At the DFT (r2SCAN) level, In2Al3GaP6 (Cm) shows a density ρ of 3.501 g/cm3, a mean nearest-neighbour distance of 2.323 Å, a cell length a of 13.46 Å, a length of lattice vector b of 3.939 Å, a c of 11.31 Å and a lattice angle β of the conventional cell of 116.4 degrees. According to hybrid DFT (HSE06), Ba2Ca7Se3Te6 (Cm) has a density ρ of 4.391 g/cm3, a mean nearest-neighbour distance of 3.086 Å, a cell length a of 7.837 Å, a length of lattice vector b of 13.55 Å, a c of 11.10 Å and a lattice angle β of the conventional cell of 90.31 degrees. According to HSE06+D3, MgAsSe3 (R-3) has a density ρ of 4.422 g/cm3, a mean nearest-neighbour distance of 2.392 Å, a cell length a of 6.479 Å, a c of 20.84 Å and a mean interatomic distance between arsenic and its 4 nearest neighbouring atoms of 2.328 Å. According to DFT (r2SCAN), MgBeHg4S6 (Cm) has a density ρ of 6.172 g/cm3, a mean nearest-neighbour distance of 2.345 Å, a cell length a of 6.962 Å, a length of lattice vector b of 12.03 Å, a c of 6.603 Å and a lattice angle β of the conventional cell of 90.17 degrees. According to DFT (PBEsol), Ru3Co5Ni2 (Cm) has a density ρ of 10.50 g/cm3, a mean nearest-neighbour distance of 2.453 Å, a cell length a of 15.43 Å, a length of lattice vector b of 2.561 Å, a c of 5.961 Å and a lattice angle β of the conventional cell of 106.2 degrees. According to DFT (r2SCAN), CuPdAu7 (P312) has a density ρ of 17.11 g/cm3, a mean nearest-neighbour distance of 2.806 Å, a cell length a of 4.990 Å, a c of 6.968 Å, a mean interatomic distance between palladium and its 12 nearest neighbouring atoms of 2.848 Å and a mean interatomic distance between copper and its 12 nearest neighbouring atoms of 2.841 Å. According to HSE06+D3, La3ScH4I8 (Imm2) has a density ρ of 5.313 g/cm3, a mean nearest-neighbour distance of 2.721 Å, a cell length a of 4.115 Å, a length of lattice vector b of 31.62 Å, a c of 7.115 Å and a mean interatomic distance between lanthanum and its 3 nearest neighbouring atoms of 2.413 Å. At the DFT (r2SCAN) level, La8Al2Sb2SeS3 (C2/m) shows a density ρ of 5.433 g/cm3, a mean nearest-neighbour distance of 3.072 Å, a cell length a of 15.34 Å, a length of lattice vector b of 8.663 Å, a c of 8.950 Å and a lattice angle β of the conventional cell of 125.5 degrees. At the DFT (PBEsol) level, Au5CuNi3 (Fmm2) shows a density ρ of 15.90 g/cm3, a mean nearest-neighbour distance of 2.626 Å, a cell length a of 3.596 Å, a length of lattice vector b of 11.93 Å, a c of 11.93 Å and a mean interatomic distance between copper and its 12 nearest neighbouring atoms of 2.719 Å. At the hybrid DFT (HSE06) level, Ir4Sb4SeS3 (R3) shows a density ρ of 10.60 g/cm3, a mean nearest-neighbour distance of 2.484 Å, a cell length a of 8.620 Å, a c of 10.46 Å, a mean interatomic distance between selenium and its 4 nearest neighbouring atoms of 2.522 Å and a mean interatomic distance between sulfur and its 4 nearest neighbouring atoms of 2.476 Å. According to DFT (r2SCAN), La3Al3TlSn2 (Cm) has a density ρ of 6.344 g/cm3, a mean nearest-neighbour distance of 2.838 Å, a cell length a of 12.06 Å, a length of lattice vector b of 4.550 Å, a c of 9.139 Å and a lattice angle β of the conventional cell of 101.3 degrees. According to DFT (r2SCAN), RaBr4 (P-1) has a density ρ of 5.040 g/cm3, a mean nearest-neighbour distance of 2.836 Å, a cell length a of 5.432 Å, a length of lattice vector b of 8.312 Å, a c of 8.545 Å and an average distance from Br to the nearest atom of 2.707 Å. According to DFT (r2SCAN), Al5InP2As3Sb (Pmm2) has a density ρ of 3.817 g/cm3, a mean nearest-neighbour distance of 2.443 Å, a cell length a of 4.067 Å, a length of lattice vector b of 12.24 Å, a c of 5.752 Å and a mean interatomic distance between indium and its 4 nearest neighbouring atoms of 2.587 Å. According to DFT (r2SCAN), Ba4SnS5 (I4/m) has a density ρ of 4.369 g/cm3, a mean nearest-neighbour distance of 3.087 Å, a cell length a of 9.978 Å, a c of 6.324 Å and a mean interatomic distance between barium and its 6 nearest neighbouring atoms of 3.177 Å. At the DFT (r2SCAN) level, Ta8BP3 (P422) shows a density ρ of 14.31 g/cm3, a mean nearest-neighbour distance of 2.519 Å, a cell length a of 5.937 Å, a c of 5.108 Å, a mean interatomic distance between boron and its 10 nearest neighbouring atoms of 2.518 Å and a mean interatomic distance between phosphorus and its 10 nearest neighbouring atoms of 2.565 Å. According to DFT (r2SCAN), SrAgAlGa5 (P4mm) has a density ρ of 5.796 g/cm3, a mean nearest-neighbour distance of 2.708 Å, a cell length a of 4.556 Å, a c of 7.881 Å, a mean interatomic distance between aluminum and its 5 nearest neighbouring atoms of 2.607 Å and a mean interatomic distance between gallium and its 5 nearest neighbouring atoms of 2.649 Å. According to rev-vdW-DF2, SiGe2Sb3Te9 (Cm) has a density ρ of 6.270 g/cm3, a mean nearest-neighbour distance of 2.910 Å, a cell length a of 7.145 Å, a length of lattice vector b of 12.36 Å, a c of 10.40 Å and a lattice angle β of the conventional cell of 103.3 degrees. According to hybrid DFT (HSE06), ZnGa2Se3Te (C2) has a density ρ of 5.182 g/cm3, a mean nearest-neighbour distance of 2.465 Å, a cell length a of 7.994 Å, a length of lattice vector b of 11.18 Å, a c of 8.166 Å and a lattice angle β of the conventional cell of 90.30 degrees. At the DFT (r2SCAN) level, Sn3Si2C (Cm) shows a density ρ of 5.449 g/cm3, a mean nearest-neighbour distance of 2.222 Å, a cell length a of 15.01 Å, a length of lattice vector b of 3.118 Å, a c of 5.969 Å and a lattice angle β of the conventional cell of 112.2 degrees. At the r2SCAN+D3(BJ) level, BaCa3La2N4 (Pm) shows a density ρ of 4.228 g/cm3, a mean nearest-neighbour distance of 2.504 Å, a cell length a of 6.427 Å, a length of lattice vector b of 3.703 Å, a c of 9.999 Å and a lattice angle β of the conventional cell of 102.5 degrees. At the hybrid DFT (HSE06) level, YSc3Al2N6 (Cm) shows a density ρ of 4.603 g/cm3, a mean nearest-neighbour distance of 2.154 Å, a cell length a of 16.21 Å, a length of lattice vector b of 3.125 Å, a c of 5.442 Å and a lattice angle β of the conventional cell of 108.8 degrees. According to DFT (PBEsol), PtRh5Al6 (Cmmm) has a density ρ of 9.038 g/cm3, a mean nearest-neighbour distance of 2.574 Å, a cell length a of 4.121 Å, a length of lattice vector b of 12.37 Å, a c of 6.280 Å and a mean interatomic distance between rhodium and its 8 nearest neighbouring atoms of 2.586 Å. At the DFT (PBEsol) level, Ta3NbCo8Ga4 (Pm-3m) shows a density ρ of 11.34 g/cm3, a mean nearest-neighbour distance of 2.542 Å, a cell length a of 5.877 Å, a mean interatomic distance between tantalum and its 8 nearest neighbouring atoms of 2.543 Å and a mean interatomic distance between niobium and its 8 nearest neighbouring atoms of 2.550 Å. According to DFT (r2SCAN), Rh2Co5RuNi4 (Cm) has a density ρ of 9.979 g/cm3, a mean nearest-neighbour distance of 2.460 Å, a cell length a of 5.178 Å, a length of lattice vector b of 8.243 Å, a c of 6.649 Å and a lattice angle β of the conventional cell of 101.2 degrees.